Calculated properties

formula & case & functional & remark & result \\
\hline
gas-phase protolysis Pt(CH3)3Cp + HCOOH → Pt(HCOO)(CH3)3 + CpH & - & ωB97M-V//ωB97X-D3(BJ) & this method missed its lab check on transition metals' reaction enthalpies & reaction enthalpy at 298 K 48.7 kJ/mol; Gibbs energy of reaction at 100 °C and 1 bar 48.5 kJ/mol; Gibbs energy of reaction at 200 °C and 1 bar 48.1 kJ/mol; Gibbs energy of reaction at 300 °C and 1 bar 47.6 kJ/mol; Gibbs energy of reaction at 400 °C and 1 bar 47.1 kJ/mol \\
vapor-phase conversion of AlH(CH₃)₂ to Al(CH₃CH(CH₃)O)(CH₃)₂ by protonolysis with CH₃CH(CH₃)OH (byproduct H₂) & - & PW6B95-D3(BJ)//ωB97X-D3(BJ) & - & reaction enthalpy at 298 K -133.4 kJ/mol \\
protonolysis reaction Nb(NH₂)₃F₂(g) + NH₃(g) → Nb(NH₂)₄F(g) + HF(g) & - & PW6B95-D3(BJ)//ωB97X-D3(BJ) & the same calculation in ωB97M-V missed its lab check on transition metals' reaction enthalpies & reaction enthalpy at 298 K 100.7 kJ/mol \\
gas-phase ligand exchange Ni(acac)2 + SiH₂I₂ → Ni(acac)I + SiH₂IOC(CH₃)(CHC(CH₃)(O)) & acac: acetylacetonate & r2SCAN-D4//ωB97X-D3(BJ) & not checked against measurements; a ground state's spin is unsure & reaction enthalpy at 298 K 8.8 kJ/mol \\
Zr(N(CH₃)₂)4 + CH₃OH → Zr(N(CH₃)₂)3(CH₃O) + HN(CH₃)₂ (gas phase) & - & PW6B95-D3(BJ)//ωB97X-D3(BJ) & the same calculation in ωB97M-V missed its lab check on transition metals' reaction enthalpies & reaction enthalpy at 298 K -71.1 kJ/mol \\
gas-phase oxidative addition NbHCp2 + HI → NbH2Cp2I & - & r2SCAN-D4//ωB97X-D3(BJ) & the same calculation in ωB97M-V missed its lab check on transition metals' reaction enthalpies & reaction enthalpy at 298 K -183.7 kJ/mol \\
the gas-phase reaction Mo(CO)5 + Si(OH)(CH3)(OSiH3)2 → MoH(OSi(CH3)(OSiH3)2)(CO)5 & second reactant: a molecular model of a silanol beside a methyl; surface modeled: a low-k organosilicate & r2SCAN-D4//ωB97X-D3(BJ) & not checked against measurements; the path may end in a higher isomer of the product & reaction enthalpy at 298 K -12.0 kJ/mol \\
protonolysis reaction Ta(CH₃)₃Cl₂(g) + CH₃SH(g) → Ta(CH₃S)(CH₃)₂Cl₂(g) + CH₄(g) & - & ωB97M-V//ωB97X-D3(BJ) & this method missed its lab check on transition metals' reaction enthalpies & reaction enthalpy at 298 K -102.2 kJ/mol; Gibbs energy of reaction at 100 °C and 1 bar -94.7 kJ/mol; Gibbs energy of reaction at 200 °C and 1 bar -92.3 kJ/mol; Gibbs energy of reaction at 300 °C and 1 bar -89.7 kJ/mol; Gibbs energy of reaction at 400 °C and 1 bar -87.0 kJ/mol \\
the gas-phase abstraction InF3 + GeH3 → InF2 + GeH3F & - & r2SCAN-D4//ωB97X-D3(BJ) & - & reaction enthalpy at 298 K -107.3 kJ/mol \\
gas-phase ligand exchange Ni(tmeda)Cl2 + Al(CH3)3 → Ni(tmeda)(CH3)Cl + Al(CH3)2Cl & tmeda: tetramethylethylenediamine & PBE0-D3(BJ)//ωB97X-D3(BJ) & not checked against measurements; a ground state's spin is unsure & reaction enthalpy at 298 K 27.5 kJ/mol \\
RhCl(CO)₂ + HBr → RhHBrCl(CO)₂ (gas phase, oxidative addition) & - & r2SCAN-D4//ωB97X-D3(BJ) & the same calculation in ωB97M-V missed its lab check on transition metals' reaction enthalpies & reaction enthalpy at 298 K -53.8 kJ/mol \\
addition MoOCl₄(g) + HCOOH(g) → Mo(HCOO)(OH)Cl₄(g) & - & r2SCAN-D4//ωB97X-D3(BJ) & not checked against measurements; a species has a lower, rearranged form & reaction enthalpy at 298 K 56.4 kJ/mol \\
gas-phase formation of MoO₂(SiCl₃)I and SiCl₃I from MoO₂I₂ and Si₂Cl₆ by silylation & - & CCSD(T)//ωB97X-D3(BJ) & not checked against measurements; a species has a lower, rearranged form & reaction enthalpy at 298 K 49.9 kJ/mol \\
the gas-phase protolysis CoCl2 + HN(CH3)2 → Co(N(CH3)2)Cl + HCl & - & r2SCAN-D4//ωB97X-D3(BJ) & the same calculation in ωB97M-V missed its lab check on transition metals' reaction enthalpies & reaction enthalpy at 298 K 65.3 kJ/mol \\
gas-phase ligand exchange Ga(CH3)3 + Si(CH3)3(N(CH3)2) → Ga(N(CH3)2)(CH3)2 + Si(CH3)4 & - & CCSD(T)//ωB97X-D3(BJ) & not checked against measurements & reaction enthalpy at 298 K -15.1 kJ/mol \\
protonolysis reaction Sn(CH₃)I₃(g) + HI(g) → SnI₄(g) + CH₄(g) & - & ωB97M-V//ωB97X-D3(BJ) & - & reaction enthalpy at 298 K -99.0 kJ/mol; Gibbs energy of reaction at 100 °C and 1 bar -87.7 kJ/mol; Gibbs energy of reaction at 200 °C and 1 bar -84.1 kJ/mol; Gibbs energy of reaction at 300 °C and 1 bar -80.3 kJ/mol; Gibbs energy of reaction at 400 °C and 1 bar -76.3 kJ/mol \\